Simulation summary

Calculations on the Ge₄S₂SnTe₃ (11-20) surface [R3m] (4.1 Å film) with PBEsol yield an electron affinity χ of 3.93 eV.
With TM, we obtain for a N-on-S substitution (site 2 of 3) in a sheet of HfPt₂S₃Se₃ (1 in 9) (remark: doubtful) an electron affinity χ of 5.31 eV.
With HSEsol, we obtain for the As₂Li₃Y (10-10) surface [P-3m1] (10.9 Å film) an electron affinity χ of 3.53 eV.
With HISS, we obtain for the (11-20) surface of BaReF6 [R-3m] (7.5 Å film) an electron affinity χ of 2.81 eV.
With r²SCAN+rVV10, we obtain for the F₃HMgRb₂ (100) surface [Immm] (4.0 Å film) an electron affinity χ of 0.31 eV.
With r²SCAN+D4, we obtain for the Cu₂Se₃Si (100) surface [Cmc2₁] (5.7 Å film) an electron affinity χ of 3.72 eV.
Calculations on the CdMgSeTe (11-20) surface [R3m] (6.6 Å film) with PBEsol yield an electron affinity χ of 3.61 eV.
Calculations on the (100) surface of In4GaP4As [I-4m2] (6.2 Å film) with r2SCAN yield an electron affinity χ of 4.68 eV.
Calculations on the BeCd₂SeTe₂ (100) surface [I-4m2] (10.6 Å film) with PBEsol yield an electron affinity χ of 3.84 eV.
With LDA, we obtain for the Ag₃PSe₄ (100) surface [Pmn2₁] (7.8 Å film) an electron affinity χ of 4.43 eV.
With HISS, we obtain for an atomically thin sheet of ordered InSe₀.₅S₀.₅ [P6₃mc] (4 layers) an electron affinity χ of 4.33 eV.
With HSE06@PBE, we obtain for an atomically thin sheet of ordered SnS₁.₅Se₀.₅ [Cm] (1 layer) (remark: doubtful) an electron affinity χ of 5.09 eV.
Calculations on the F₆GaInMn (11-20) surface [P312] (8.1 Å film) with r²SCAN+rVV10 yield an electron affinity χ of 2.74 eV.
With PBEsol, we obtain for the (010) surface of SrZn2F6 [C2/m] (8.0 Å film) an electron affinity χ of 2.93 eV.
With r²SCAN+D3(BJ)-ATM, we obtain for the (11-20) surface of InAl4AsSb4 [R3m] (8.7 Å film) an electron affinity χ of 4.03 eV.
With r2SCAN, we obtain for the (11-20) surface of delafossite CuAlO2 [R-3m] (8.5 Å film) an electron affinity χ of 2.75 eV.